Calculated properties

Compound	Space group	System	Theory	Result
Ag4In	P-6m2, #187	(0001) biaxial strain, ε∥ = +3.6%, ε⊥ = 0	GGA-PBEsol	mean NN distance 2.913 Å; shortest bond length from Ag to its first coordination sphere 2.875 Å; longest Ag bond length in the first coordination shell 3.095 Å
CoAg2Cu	P2/m, #10	(010) biaxial strain, ε∥ = +1.6%, ε⊥ = 0	GGA-PBEsol	mean NN distance 2.663 Å; shortest bond length from Co to its first coordination sphere 2.663 Å; longest Co bond length in the first coordination shell 2.764 Å
Cd2HgTe3	I-4m2	-2.4% biaxial strain in the (001) plane, other dimensions held	GGA-PBEsol	mean NN distance 2.768 Å; shortest bond length from Hg to its first coordination sphere 2.776 Å; longest Hg bond length in the first coordination shell 2.776 Å
HScO2	Pa-3	on the lattice of HInO2	GGA-PBEsol	mean NN distance 1.469 Å; avg. NN distance at the Sc site (6 neighbors) 2.196 Å